DFT results

| compound | space group | functional | bulk modulus B [GPa] |
|---|---|---|---|
| tetragonal intermetallic ThCo2Sn2 | P4/nmm, tetragonal | r2SCAN | 104 |